Within LAK, InPdSr in #62 (geometry optimized at the r²SCAN level, axis convention b < a < c) is found to have a mean Fermi velocity of 5.85 ×10⁵ m/s.
Within hybrid DFT (HSE06), BaCu8As4 in I4/m (r2SCAN structure) is found to have a mean Fermi velocity of 6.29 ×10⁵ m/s.